Relaxed structures from a DFT study of these cases:
- a Ge dangling bond (backed by three Si) with N in place of the Ge near the interface of SiO2 on relaxed Si0.75Ge0.25(001)
- a Ge dangling bond (backed by three Si) near the interface of SiO2 on relaxed Si0.75Ge0.25(001)

They can include metastable forms and reference structures, such as a clean host or a free molecule. Learned potentials proposed many of the starting structures, and made any amorphous part.

A periodic cell (Ge23H3NO72Si112, charge -2), relaxed in r2SCAN:
211
Lattice="10.9898 0 0 0 10.9898 0 0.0872 0.6446 30.3031" pbc="T T T"
O 10.713 5.103 0.111
N 2.011 6.524 0.178
O 10.846 0.345 0.343
O 5.305 9.119 0.37
O 3.469 10.901 0.386
Ge 6.545 1.233 0.553
Si 4.699 4.717 0.66
Si 6.573 6.28 0.724
Si 0.907 1.496 0.831
Si 9.52 4.357 0.881
Si 9.846 10.126 0.868
Si 2.737 5.788 1.472
Si 5.702 8.235 1.706
Si 2.683 0.361 1.798
Si 5.544 2.935 1.942
Si 0.065 8.43 1.916
Si 8.143 0.195 2.017
Si 10.787 2.943 2.193
Si 8.223 5.686 2.244
Si 1.42 4.413 3.12
Si 4.027 7.112 3.064
Si 4.076 1.627 3.244
Si 1.436 9.793 3.203
Si 9.623 7.226 3.337
Si 6.87 9.678 3.257
Si 6.9 4.192 3.436
Si 9.467 1.532 3.461
Ge 0.026 0.143 4.643
Ge 5.435 0.133 4.581
Si 2.711 3.022 4.585
Ge 5.388 5.684 4.558
Ge 10.991 5.707 4.595
Si 2.8 8.47 4.588
Si 8.242 8.461 4.735
Si 8.228 2.922 4.855
Ge 1.371 1.629 6.04
Si 4.067 4.32 6.029
Ge 1.403 7.101 6.015
Ge 6.818 7.063 6.04
Si 4.085 9.8 6.044
Ge 6.816 1.505 6.105
Si 9.636 4.346 6.082
Si 9.623 9.802 6.089
Si 2.749 0.205 7.41
Si 5.439 2.953 7.421
Si 10.985 2.983 7.449
Si 2.741 5.694 7.419
Si 8.232 5.689 7.422
Si 10.991 8.441 7.442
Si 5.45 8.46 7.425
Si 8.263 0.169 7.46
Si 4.088 1.585 8.785
Si 9.614 1.593 8.79
Si 1.385 4.317 8.788
Si 6.877 4.29 8.768
Si 4.091 7.087 8.778
Si 9.589 7.077 8.782
Si 1.399 9.805 8.786
Si 6.873 9.788 8.78
Ge 5.473 5.679 10.139
Si 8.235 8.451 10.147
Si 2.761 2.968 10.154
Si 8.266 2.958 10.157
Ge 10.959 5.667 10.162
Si 2.767 8.45 10.175
Ge 5.495 11.188 10.16
Ge 10.996 11.183 10.172
Si 9.588 9.793 11.528
Ge 1.42 1.613 11.597
Ge 6.911 1.604 11.591
Si 4.108 4.307 11.554
Si 9.604 4.287 11.582
Ge 1.389 7.051 11.57
Ge 6.873 7.076 11.567
Si 4.136 9.799 11.563
Si 5.512 3.021 12.94
Si 8.247 5.667 12.929
Si 10.932 8.416 12.874
Si 2.828 11.19 12.94
Si 8.295 11.168 12.945
Si 11.002 2.982 12.988
Si 2.75 5.626 12.96
Si 5.472 8.438 12.964
Si 1.346 9.789 14.132
Si 4.232 1.61 14.293
Si 9.634 1.596 14.309
Si 6.846 4.407 14.346
Si 9.624 7.005 14.273
Si 4.048 7.057 14.293
Si 6.945 9.757 14.278
Si 1.416 4.284 14.412
Si 8.264 3.013 15.614
Si 2.614 8.424 15.561
Si 8.324 8.401 15.648
Ge 0.055 11.152 15.631
Si 2.801 2.841 15.741
Ge 5.67 11.189 15.665
Ge 11.033 5.747 15.791
Ge 5.441 5.824 15.776
Ge 3.731 10.151 16.692
Si 1.992 0.829 16.837
Si 10.104 9.362 16.87
Si 7.121 1.586 17.031
Si 0.857 7.706 16.987
Ge 9.729 4.148 17.139
Si 4.189 4.242 17.07
Si 6.871 7.264 17.118
H 10.737 3.09 17.608
O 8.348 1.005 17.998
O 7.516 6.141 18.102
H 3.912 9.746 18.146
O 3.276 5.055 18.218
O 6.298 8.409 18.168
Si 5.457 2.631 18.259
O 9.738 9.803 18.43
O 1.831 0.673 18.509
O 4.332 1.49 18.638
O 1.093 7.572 18.642
Si 8.713 5.409 18.895
Si 8.836 10.95 19.132
O 0.861 5.074 19.316
Si 2.911 1.484 19.41
O 2.245 2.935 19.43
Si 2.36 4.511 19.439
O 9.743 6.556 19.439
Si 6.453 9.044 19.649
O 6.018 3.133 19.699
Si 0.352 6.568 19.677
O 7.478 10.285 19.713
O 8.051 4.707 20.203
O 5.006 9.569 20.188
O 9.689 0.691 20.319
Si 6.619 4.186 20.748
O 6.981 7.939 20.727
O 3.212 1.018 20.916
O 2.959 4.903 20.879
O 5.537 5.377 20.899
O 3.784 7.359 20.868
O 0.726 6.84 21.219
Si 4.102 5.877 21.434
Si 4.201 8.829 21.394
Si 10.32 11.328 21.782
O 0.928 0.532 21.933
O 2.893 9.636 21.869
O 10.067 9.752 21.992
O 6.861 3.41 22.132
Si 2.5 11.199 22.116
Si 6.767 7.991 22.342
O 5.283 8.617 22.604
Si 0.405 6.582 22.784
O 9.592 1.183 22.946
O 6.968 6.513 22.934
O 4.038 5.87 23.038
O 7.842 8.947 23.05
O 10.08 7.444 23.116
O 10.907 5.093 23.208
Si 9.444 8.902 23.205
O 3.061 0.608 23.572
O 1.726 6.962 23.648
O 5.095 2.196 23.689
Si 6.435 3.078 23.654
O 7.591 2.195 24.323
Si 3.092 6.338 24.276
Si 9.149 1.817 24.378
O 6.22 4.484 24.428
Si 7.079 5.858 24.418
Si 4.028 1.403 24.61
O 10.005 3.149 24.646
Si 10.086 4.755 24.583
O 8.615 5.434 24.637
O 9.791 9.434 24.649
O 3.883 7.442 25.148
O 2.808 5.045 25.174
O 3.125 2.478 25.39
O 6.484 6.958 25.453
O 9.332 0.789 25.605
O 4.778 11.455 25.701
O 10.907 5.322 25.84
Si 10.064 10.366 25.907
O 0.669 10.604 25.979
Si 3.248 3.873 26.191
Si 5.133 7.54 26.191
O 5.261 9.081 26.662
O 4.731 4.077 26.791
Si 4.542 10.499 27.015
O 9.567 9.611 27.241
O 2.949 10.33 27.156
Si 1.471 10.912 27.358
O 2.305 3.87 27.468
Si 10.721 5.27 27.458
O 4.883 6.606 27.477
O 1.357 1.498 27.602
O 9.236 5.834 27.79
O 10.795 3.699 27.927
Si 5.262 5.091 27.942
O 6.859 4.85 27.96
O 0.898 6.15 28.128
Si 1.222 2.966 28.234
O 5.059 11.12 28.426
O 0.755 10.154 28.57
Si 10.286 9.447 28.708
Si 8.035 5.545 28.829
O 10.594 7.982 29.233
O 4.621 4.823 29.388
O 7.407 6.893 29.511
H 7.327 2.434 29.621
Si 0.729 6.841 29.634
O 9.31 10.203 29.745
O 1.549 2.92 29.8
O 8.547 4.529 29.995
Si 5.038 11.228 30.081

A periodic cell (Ge23H3NO72Si112, charge -2), relaxed in r2SCAN:
211
Lattice="10.9898 0 0 0 10.9898 0 0.0872 0.6446 30.3031" pbc="T T T"
O 10.564 5.088 0.172
O 10.958 0.317 0.339
O 3.473 10.938 0.349
O 5.261 9.113 0.37
Ge 6.57 1.225 0.562
Si 4.524 4.818 0.676
Si 6.484 6.287 0.762
N 1.294 7.016 0.777
Si 9.932 10.11 0.82
Si 0.968 1.503 0.869
Si 9.385 4.273 0.932
Si 2.524 5.93 1.657
Si 5.681 8.256 1.721
Si 2.741 0.349 1.808
Si 0.257 8.253 1.755
Si 5.47 2.969 1.891
Si 8.206 0.155 2.025
Si 10.763 2.913 2.196
Si 8.134 5.642 2.269
Si 4.043 7.115 3.107
Si 1.532 9.715 3.145
Si 4.115 1.611 3.248
Si 1.38 4.373 3.172
Si 9.674 7.136 3.249
Si 6.894 9.664 3.253
Si 6.83 4.143 3.448
Si 9.483 1.493 3.484
Ge 5.473 0.12 4.586
Si 2.731 2.993 4.574
Ge 5.371 5.649 4.582
Ge 10.974 5.668 4.631
Si 2.824 8.443 4.628
Ge 0.026 11.028 4.583
Si 8.312 8.424 4.658
Si 8.212 2.885 4.841
Ge 1.395 1.552 5.987
Si 4.054 4.286 6.048
Ge 6.878 7.033 6.005
Ge 1.407 7.073 6.033
Si 4.124 9.779 6.048
Ge 6.834 1.48 6.131
Si 9.621 4.29 6.085
Si 9.638 9.743 6.079
Si 2.771 0.162 7.401
Si 5.44 2.926 7.423
Si 10.993 2.909 7.405
Si 8.244 5.648 7.42
Si 2.744 5.656 7.428
Si 5.499 8.428 7.397
Si 10.994 8.406 7.449
Si 8.287 11.112 7.451
Si 4.094 1.555 8.782
Si 9.627 1.552 8.777
Si 1.392 4.254 8.764
Si 6.887 4.255 8.764
Si 9.593 7.04 8.777
Si 4.114 7.064 8.752
Si 6.897 9.75 8.771
Si 1.421 9.765 8.778
Si 2.77 2.934 10.139
Si 8.28 2.923 10.137
Ge 10.968 5.615 10.139
Ge 5.483 5.652 10.128
Si 8.25 8.417 10.133
Ge 5.509 11.154 10.145
Si 2.792 8.419 10.155
Ge 11.014 11.147 10.161
Si 4.113 4.274 11.537
Ge 1.409 7.013 11.546
Si 9.6 9.756 11.514
Ge 1.436 1.586 11.591
Ge 6.928 1.579 11.582
Si 9.609 4.249 11.571
Ge 6.889 7.052 11.56
Si 4.148 9.767 11.552
Si 10.944 8.379 12.846
Si 5.522 2.994 12.914
Si 2.759 5.59 12.938
Si 8.261 5.637 12.906
Si 5.482 8.412 12.948
Si 8.308 11.134 12.923
Si 2.841 11.156 12.921
Si 11.008 2.952 12.966
Si 1.358 9.752 14.108
Si 4.24 1.586 14.268
Si 9.641 1.568 14.285
Si 6.857 4.382 14.319
Si 4.052 7.033 14.268
Si 9.632 6.981 14.255
Si 6.96 9.729 14.263
Si 1.425 4.252 14.39
Si 2.622 8.395 15.544
Si 8.272 2.99 15.581
Si 8.34 8.38 15.639
Ge 0.068 11.122 15.604
Ge 5.682 11.17 15.643
Si 2.809 2.815 15.716
Ge 5.454 5.81 15.749
Ge 0.054 5.724 15.77
Ge 3.744 10.125 16.669
Si 2.003 0.802 16.814
Si 10.122 9.346 16.864
Si 7.129 1.578 17.008
Si 4.196 4.228 17.032
Si 0.868 7.68 16.978
Ge 9.733 4.125 17.11
Si 6.88 7.25 17.107
H 10.736 3.068 17.593
O 8.355 0.999 17.98
O 7.516 6.122 18.095
H 3.923 9.723 18.125
Si 5.464 2.63 18.231
O 3.285 5.047 18.183
O 6.326 8.398 18.173
O 9.763 9.808 18.426
O 1.851 0.654 18.493
O 4.36 1.466 18.61
O 1.1 7.539 18.64
Si 8.717 5.38 18.871
Si 8.856 10.957 19.114
O 0.872 5.037 19.3
Si 2.94 1.467 19.378
O 2.28 2.92 19.41
Si 2.381 4.496 19.406
O 9.748 6.519 19.433
Si 6.483 9.043 19.646
O 5.971 3.164 19.687
Si 0.357 6.527 19.662
O 7.508 10.285 19.716
O 8.05 4.684 20.187
O 5.035 9.567 20.191
O 9.701 0.733 20.294
Si 6.603 4.207 20.724
O 7.013 7.949 20.74
O 2.984 4.899 20.844
O 3.247 1.016 20.891
O 5.555 5.429 20.896
O 3.768 7.375 20.873
O 0.73 6.775 21.215
Si 4.102 5.889 21.415
Si 4.215 8.838 21.39
Si 10.338 11.398 21.756
O 0.952 0.554 21.902
O 2.917 9.655 21.88
O 10.043 9.833 21.993
O 6.816 3.449 22.126
Si 2.522 11.22 22.093
Si 6.784 8.006 22.348
O 5.291 8.608 22.606
Si 0.402 6.604 22.785
O 9.665 1.312 22.919
O 4.021 5.861 23.024
O 7.008 6.539 22.965
O 10.072 7.482 23.047
O 7.84 8.983 23.066
Si 9.445 8.94 23.179
O 10.925 5.148 23.332
O 3.065 0.655 23.553
O 1.726 7.019 23.633
O 5.08 2.272 23.742
Si 6.433 3.13 23.656
Si 3.081 6.363 24.249
O 7.604 2.231 24.279
Si 9.168 1.892 24.354
O 6.272 4.524 24.466
Si 7.109 5.91 24.457
Si 4 1.45 24.613
O 9.846 9.434 24.627
O 9.986 3.221 24.748
Si 10.106 4.829 24.708
O 8.649 5.541 24.748
O 3.878 7.465 25.12
O 2.765 5.086 25.17
O 3.066 2.503 25.398
O 9.325 0.816 25.544
O 6.479 7.007 25.477
O 4.731 11.498 25.714
Si 10.054 10.405 25.862
O 10.927 5.374 25.991
O 0.653 10.653 26.002
Si 3.185 3.906 26.183
Si 5.111 7.581 26.176
O 5.217 9.121 26.651
O 4.654 4.118 26.811
Si 4.518 10.541 27.024
O 9.487 9.665 27.186
O 2.925 10.387 27.223
O 2.217 3.893 27.448
Si 1.429 10.919 27.401
O 4.833 6.66 27.467
Si 10.714 5.334 27.607
O 1.254 1.491 27.72
O 9.199 5.85 27.88
O 6.778 4.871 27.98
Si 5.184 5.145 27.952
O 10.79 3.774 28.099
Si 1.207 2.987 28.307
O 0.838 6.292 28.352
O 5.08 11.139 28.424
O 0.705 10.033 28.537
Si 10.156 9.508 28.66
Si 7.956 5.535 28.867
O 10.264 8.045 29.306
O 4.489 4.938 29.387
H 7.337 2.372 29.596
O 7.325 6.877 29.552
O 9.278 10.37 29.69
Si 0.403 6.981 29.804
O 1.626 2.953 29.852
O 8.445 4.482 30.009
Si 5.054 11.239 30.08

A periodic cell (Ge23H3NO72Si112, charge -1, net moment 1 μB), relaxed in r2SCAN:
211
Lattice="10.9898 0 0 0 10.9898 0 0.0872 0.6446 30.3031" pbc="T T T"
O 10.564 5.095 0.188
O 10.953 0.319 0.339
O 5.255 9.117 0.375
O 3.474 10.94 0.35
Ge 6.568 1.224 0.549
Si 4.522 4.816 0.66
Si 6.484 6.284 0.751
N 1.29 7.015 0.779
Si 9.926 10.11 0.803
Si 0.964 1.506 0.86
Si 9.381 4.273 0.929
Si 2.515 5.931 1.655
Si 0.255 8.247 1.749
Si 5.682 8.252 1.713
Si 2.735 0.351 1.8
Si 5.47 2.963 1.884
Si 8.198 0.154 2.017
Si 10.757 2.91 2.19
Si 8.127 5.639 2.266
Si 4.039 7.113 3.105
Si 1.529 9.709 3.14
Si 4.113 1.606 3.243
Si 1.37 4.369 3.169
Si 9.671 7.127 3.245
Si 6.889 9.662 3.248
Si 6.826 4.137 3.442
Si 9.477 1.488 3.475
Ge 5.469 0.116 4.582
Si 2.728 2.986 4.571
Ge 5.365 5.641 4.579
Ge 10.972 5.664 4.631
Si 2.819 8.438 4.628
Ge 0.021 11.024 4.58
Si 8.306 8.422 4.653
Si 8.207 2.878 4.838
Ge 1.389 1.544 5.976
Si 4.052 4.281 6.046
Ge 6.87 7.022 5.991
Ge 1.402 7.066 6.028
Si 4.123 9.776 6.045
Ge 6.828 1.472 6.123
Si 9.618 4.286 6.08
Si 9.634 9.74 6.074
Si 2.768 0.161 7.397
Si 5.442 2.92 7.422
Si 10.993 2.904 7.4
Si 8.24 5.646 7.416
Si 2.74 5.655 7.427
Si 5.501 8.421 7.393
Si 10.995 8.403 7.446
Si 8.282 11.111 7.448
Si 4.094 1.55 8.781
Si 9.629 1.547 8.775
Si 1.386 4.254 8.763
Si 6.883 4.255 8.764
Si 9.594 7.035 8.775
Si 4.119 7.055 8.751
Si 6.893 9.748 8.77
Si 1.414 9.769 8.776
Si 2.769 2.932 10.143
Si 8.281 2.92 10.139
Ge 5.485 5.649 10.132
Ge 10.966 5.614 10.14
Si 8.248 8.415 10.139
Ge 5.508 11.151 10.146
Si 2.791 8.417 10.151
Ge 11.013 11.148 10.165
Si 4.116 4.274 11.539
Ge 1.407 7.008 11.54
Si 9.603 9.757 11.517
Ge 1.433 1.582 11.592
Ge 6.925 1.571 11.577
Si 9.611 4.249 11.571
Ge 6.885 7.048 11.561
Si 4.148 9.766 11.551
Si 5.527 2.992 12.921
Si 2.762 5.595 12.944
Si 8.262 5.64 12.915
Si 10.951 8.379 12.853
Si 8.31 11.136 12.931
Si 2.843 11.157 12.927
Si 11.013 2.953 12.976
Si 5.485 8.413 12.955
Si 1.36 9.755 14.117
Si 4.245 1.582 14.275
Si 9.645 1.568 14.295
Si 6.859 4.385 14.327
Si 4.058 7.032 14.278
Si 9.639 6.98 14.262
Si 6.96 9.733 14.27
Si 1.426 4.258 14.399
Si 8.278 2.995 15.593
Si 2.626 8.398 15.552
Si 8.344 8.383 15.642
Ge 0.071 11.124 15.613
Si 2.815 2.817 15.719
Ge 5.685 11.172 15.654
Ge 0.057 5.725 15.783
Ge 5.46 5.809 15.758
Ge 3.747 10.127 16.678
Si 2.009 0.806 16.82
Si 10.122 9.348 16.871
Si 7.132 1.581 17.017
Si 4.2 4.229 17.041
Si 0.87 7.685 16.986
Ge 9.74 4.124 17.126
Si 6.887 7.252 17.114
H 10.746 3.064 17.592
O 8.362 0.996 17.972
O 7.524 6.118 18.089
H 3.928 9.723 18.133
Si 5.467 2.631 18.245
O 3.284 5.056 18.176
O 6.331 8.399 18.172
O 9.764 9.81 18.428
O 1.853 0.658 18.492
O 4.361 1.467 18.611
O 1.103 7.547 18.641
Si 8.721 5.385 18.883
Si 8.856 10.961 19.119
O 0.875 5.046 19.292
Si 2.94 1.473 19.381
O 2.283 2.927 19.39
Si 2.382 4.504 19.403
O 9.753 6.528 19.43
Si 6.483 9.046 19.65
O 5.981 3.162 19.694
Si 0.361 6.534 19.667
O 7.504 10.291 19.71
O 8.053 4.689 20.193
O 5.032 9.567 20.186
O 9.701 0.74 20.292
Si 6.605 4.21 20.734
O 7.016 7.953 20.74
O 2.988 4.9 20.84
O 3.242 1.026 20.894
O 5.555 5.432 20.891
O 3.767 7.377 20.871
O 0.734 6.778 21.216
Si 4.104 5.892 21.414
Si 4.213 8.84 21.389
Si 10.335 11.398 21.757
O 0.948 0.555 21.902
O 2.916 9.66 21.873
O 10.037 9.831 21.977
O 6.816 3.454 22.135
Si 2.518 11.223 22.094
Si 6.784 8.008 22.349
O 5.29 8.611 22.603
Si 0.405 6.608 22.788
O 9.659 1.304 22.923
O 4.022 5.861 23.023
O 7.005 6.54 22.965
O 10.074 7.484 23.046
O 7.841 8.984 23.068
Si 9.447 8.943 23.171
O 10.93 5.15 23.331
O 3.063 0.654 23.553
O 1.729 7.023 23.634
O 5.076 2.278 23.748
Si 6.432 3.132 23.665
Si 3.084 6.365 24.248
O 7.601 2.23 24.285
Si 9.165 1.892 24.356
O 6.275 4.527 24.473
Si 7.112 5.913 24.458
Si 3.996 1.451 24.613
O 9.856 9.449 24.613
O 9.985 3.222 24.744
Si 10.107 4.83 24.703
O 8.653 5.546 24.747
O 3.882 7.464 25.12
O 2.767 5.087 25.169
O 3.058 2.499 25.402
O 6.485 7.01 25.481
O 9.328 0.822 25.553
O 4.726 11.497 25.714
Si 10.058 10.409 25.855
O 10.93 5.371 25.99
O 0.656 10.656 26.006
Si 3.183 3.905 26.178
Si 5.115 7.582 26.174
O 5.219 9.12 26.656
O 4.653 4.112 26.809
Si 4.517 10.54 27.02
O 9.49 9.655 27.175
O 2.926 10.384 27.237
O 2.217 3.898 27.448
Si 1.43 10.918 27.404
O 4.836 6.658 27.467
Si 10.716 5.332 27.602
O 1.257 1.489 27.732
Si 5.185 5.142 27.94
O 9.203 5.854 27.883
O 6.779 4.865 27.98
O 10.79 3.775 28.106
Si 1.209 2.989 28.304
O 0.836 6.292 28.357
O 5.082 11.14 28.423
O 0.701 10.033 28.54
Si 10.153 9.506 28.648
Si 7.957 5.533 28.86
O 10.261 8.051 29.318
O 4.492 4.934 29.382
O 7.326 6.875 29.549
H 7.343 2.377 29.592
O 9.272 10.371 29.679
Si 0.396 6.981 29.801
O 1.627 2.959 29.854
O 8.443 4.483 30.009
Si 5.051 11.238 30.071

A periodic cell (Ge23H3NO72Si112, charge +1, net moment 1 μB), relaxed in r2SCAN:
211
Lattice="10.9898 0 0 0 10.9898 0 0.0872 0.6446 30.3031" pbc="T T T"
O 10.574 5.111 0.216
O 10.95 0.332 0.347
O 5.262 9.12 0.378
O 3.479 10.936 0.357
Ge 6.561 1.23 0.516
Si 4.519 4.813 0.614
Si 6.492 6.283 0.732
Si 0.966 1.519 0.846
N 1.291 7.016 0.782
Si 9.918 10.118 0.763
Si 9.384 4.272 0.909
Si 2.501 5.942 1.661
Si 0.261 8.239 1.74
Si 5.69 8.257 1.708
Si 2.737 0.35 1.794
Si 5.466 2.959 1.875
Si 8.186 0.164 1.998
Si 10.752 2.913 2.194
Si 8.125 5.633 2.263
Si 4.034 7.131 3.099
Si 1.533 9.705 3.127
Si 4.11 1.607 3.236
Si 1.357 4.373 3.166
Si 9.672 7.113 3.232
Si 6.89 9.67 3.238
Si 6.824 4.133 3.429
Si 9.466 1.488 3.46
Ge 5.469 0.12 4.584
Si 2.726 2.982 4.573
Ge 5.356 5.644 4.576
Ge 10.969 5.668 4.643
Si 2.815 8.439 4.639
Si 8.3 8.422 4.646
Ge 0.018 11.022 4.579
Si 8.198 2.877 4.842
Ge 1.383 1.539 5.963
Si 4.051 4.277 6.043
Ge 6.865 7.016 5.971
Ge 1.402 7.065 6.026
Si 4.125 9.777 6.041
Ge 6.824 1.468 6.121
Si 9.614 4.283 6.076
Si 9.632 9.738 6.068
Si 2.762 0.163 7.402
Si 5.44 2.919 7.433
Si 10.992 2.898 7.406
Si 8.231 5.647 7.42
Si 2.74 5.656 7.437
Si 5.503 8.414 7.399
Si 10.994 8.403 7.454
Si 8.278 11.108 7.454
Si 4.094 1.545 8.785
Si 9.629 1.54 8.777
Si 1.386 4.251 8.764
Si 6.879 4.256 8.768
Si 4.125 7.047 8.754
Si 9.593 7.031 8.775
Si 6.892 9.743 8.773
Si 1.41 9.771 8.777
Si 8.28 2.916 10.148
Ge 10.963 5.61 10.149
Si 2.766 2.928 10.16
Ge 5.486 5.646 10.152
Si 2.789 8.414 10.158
Si 8.247 8.409 10.156
Ge 5.507 11.145 10.158
Ge 11.012 11.148 10.18
Si 4.117 4.27 11.549
Ge 1.407 7 11.538
Si 9.606 9.753 11.524
Ge 1.431 1.575 11.601
Ge 6.924 1.564 11.579
Si 9.613 4.245 11.577
Ge 6.884 7.044 11.572
Si 4.148 9.759 11.555
Si 5.529 2.986 12.937
Si 8.264 5.637 12.93
Si 10.955 8.373 12.867
Si 8.311 11.133 12.944
Si 2.844 11.153 12.941
Si 11.014 2.95 12.992
Si 2.762 5.592 12.96
Si 5.484 8.41 12.973
Si 1.365 9.748 14.127
Si 4.249 1.573 14.286
Si 9.648 1.562 14.308
Si 6.862 4.382 14.34
Si 4.061 7.026 14.293
Si 9.645 6.972 14.274
Si 6.963 9.73 14.281
Si 1.426 4.255 14.414
Si 8.285 2.996 15.607
Si 2.631 8.394 15.565
Ge 0.075 11.116 15.623
Si 2.821 2.811 15.727
Si 8.347 8.378 15.65
Ge 5.688 11.167 15.668
Ge 0.057 5.717 15.802
Ge 5.465 5.803 15.772
Ge 3.753 10.121 16.692
Si 2.015 0.801 16.829
Si 10.123 9.343 16.884
Si 7.137 1.58 17.027
Si 0.873 7.683 16.997
Ge 9.748 4.114 17.149
Si 4.204 4.223 17.053
Si 6.892 7.249 17.13
H 10.757 3.046 17.588
O 8.379 0.989 17.952
O 7.535 6.102 18.078
H 3.94 9.713 18.144
O 3.282 5.064 18.163
O 6.342 8.396 18.179
Si 5.468 2.621 18.263
O 9.764 9.806 18.431
O 1.855 0.654 18.492
O 4.361 1.456 18.611
O 1.109 7.549 18.642
Si 8.726 5.384 18.899
Si 8.861 10.965 19.121
O 0.877 5.048 19.278
Si 2.939 1.473 19.388
O 2.29 2.93 19.359
Si 2.384 4.507 19.397
O 9.758 6.532 19.424
O 5.992 3.155 19.7
Si 0.367 6.533 19.671
Si 6.489 9.052 19.66
O 7.499 10.308 19.696
O 8.057 4.686 20.2
O 5.033 9.566 20.183
O 9.706 0.754 20.281
Si 6.608 4.209 20.745
O 7.035 7.97 20.75
O 2.995 4.896 20.829
O 3.231 1.036 20.9
O 5.559 5.432 20.882
O 3.771 7.376 20.866
O 0.747 6.771 21.215
Si 4.107 5.892 21.409
Si 4.215 8.839 21.389
Si 10.327 11.397 21.752
O 0.94 0.541 21.904
O 2.916 9.659 21.867
O 10.006 9.831 21.947
O 6.814 3.455 22.144
Si 2.51 11.218 22.096
Si 6.789 8.014 22.36
O 5.293 8.613 22.602
Si 0.408 6.608 22.786
O 9.65 1.302 22.917
O 4.024 5.858 23.018
O 7.004 6.538 22.962
O 10.074 7.481 23.027
O 7.843 8.977 23.101
Si 9.452 8.942 23.158
O 10.935 5.148 23.327
O 3.057 0.65 23.554
O 1.73 7.025 23.635
Si 6.429 3.132 23.674
O 5.064 2.292 23.758
Si 3.087 6.366 24.24
O 7.592 2.221 24.292
Si 9.158 1.888 24.35
O 6.284 4.529 24.483
Si 7.12 5.914 24.454
Si 3.986 1.451 24.608
O 9.918 9.458 24.583
O 9.977 3.22 24.744
Si 10.108 4.824 24.692
O 8.663 5.555 24.752
O 3.887 7.464 25.116
O 2.772 5.089 25.166
O 3.041 2.487 25.41
O 9.328 0.815 25.547
O 6.495 7.01 25.483
O 4.717 11.496 25.712
Si 10.076 10.412 25.833
O 10.939 5.36 25.984
O 0.668 10.679 26.018
Si 3.182 3.901 26.164
Si 5.122 7.582 26.161
O 5.224 9.116 26.663
O 4.659 4.095 26.794
Si 4.519 10.535 27.008
O 9.507 9.635 27.149
O 2.933 10.378 27.265
Si 1.441 10.924 27.412
O 2.229 3.911 27.452
O 4.843 6.654 27.461
Si 10.728 5.331 27.587
O 1.278 1.49 27.774
Si 5.194 5.136 27.903
O 9.222 5.868 27.89
O 6.788 4.86 27.968
O 10.801 3.785 28.125
Si 1.224 3.001 28.302
O 0.838 6.299 28.361
O 5.091 11.14 28.418
Si 10.156 9.507 28.62
O 0.702 10.037 28.55
Si 7.963 5.536 28.836
O 10.261 8.072 29.349
O 4.51 4.92 29.359
O 7.329 6.874 29.543
H 7.347 2.402 29.576
O 9.268 10.382 29.649
Si 0.392 6.987 29.788
O 1.636 2.986 29.865
O 8.444 4.492 30.002
Si 5.048 11.233 30.05
